First-principles data

According to r2SCAN, the (11-20) Ba4N2HBr surface in No. 166 (10.0 Å film) has an ionization energy of 2.3 eV. According to r2SCAN, the (11-20) K4BeP2 surface in No. 166 (5.5 Å film) has an ionization energy of 1.8 eV. According to r2SCAN, the (11-20) surface of Ca2BiSb in R3m (7.3 Å film) has an ionization energy of 3.8 eV. According to SCAN+rVV10, the (010) Cd5S2Se2Te surface in No. 8 (6.4 Å film) has an ionization energy of 5.9 eV.